Computed values

vdW-DF-cx gives Zr$_{2}$Hf$_{2}$Se$_{7}$Te [Cm] a calculated band gap of 0.00 eV.
HSE predicts that GaCa$_{2}$BaO$_{4}$F [I4/mcm] ((001)-plane biaxial strain: -3%) has an ε$_{zz}$ (z normal to the (001) plane) of 1.411 %.
r2SCAN+SOC predicts that Si$_{2}$Ge$_{3}$C [P3m1] has a V/N of 18.1 Å³ per atom.
r²SCAN predicts that WC [I41/amd] has a formation energy of 0.36 eV per atom. As measured, WC (P-6m2) has a formation enthalpy of -39 kJ/mol (298 K).
r²SCAN gives Co$_{2}$CuFeLa$_{4}$Ge$_{8}$ [Cm] ((001)-plane biaxial strain: -3%) a V/N of 18.8 Å³ per atom.
SevenNet-0 (machine-learned potential) predicts that Al$_{2}$Cu$_{4}$Ni [R$\bar{3}$m] has a C$_{44}$ of 43.02 GPa, a Hill-averaged Poisson ratio of 0.342, a polycrystalline P-wave velocity of 4.923 km s⁻¹, a transverse wave speed c$_{T}$ in a polycrystalline solid of 2.411 km s⁻¹ and an elastic Debye temperature θ$_{D}$ of 346.6 K.
GGA-PBEsol gives Ba$_{4}$N$_{2}$BrI [R$\bar{3}$m] a directional harmonic mean hole mass ⟨1/m$_{h}$*⟩⁻¹ of 1.356 m_0.
GGA-PBEsol predicts that CaGeTe2O8 [R-3m] has a density of states N(E) averaged over approximately E$_{F}$ ± 0.4 eV of 0.223 states/eV per atom.
GGA-PBEsol gives FeCo8 [I4/mmm] a bulk modulus B$_{0}$ of 239 GPa.
DFT-LDA gives WNb$_{2}$ZrC$_{4}$ [C2/m] (remark: doubtful: it includes the strain energy of another functional's geometry) a formation energy of -0.54 eV per atom.
HSE predicts that Ti$_{3}$Si$_{5}$C$_{8}$ [P3m1] (remark: doubtful: it includes the strain energy of another functional's geometry) has a formation energy of -0.20 eV per atom.
GGA-PBEsol gives Zn$_{3}$MgSe$_{4}$ [P$\bar{4}$3m] an electron effective mass m* of 0.11 m_0.
PET-OMat-S (machine-learned potential) gives CrNa$_{3}$Cl$_{6}$ [P$\bar{3}$1c] a V/N of 25.1 Å³ per atom.
SOGGA11 gives Al$_{5}$Mn$_{2}$Sc [I4/mmm] a density of states N(E) averaged over approximately E$_{F}$ ± 0.4 eV of 0.472 states/eV per atom and a highest spin magnetic moment among all atomic sites of 2.091 μ_B.
HSE predicts that Mo$_{5}$Ta$_{3}$ [P4/mmm] has a formation energy of -0.21 eV per atom.
GGA-PBEsol predicts that infinite-layer CuSrO$_{2}$ [P4/mmm] (under an applied pressure of 2 GPa) has a V/N of 12.7 Å³ per atom.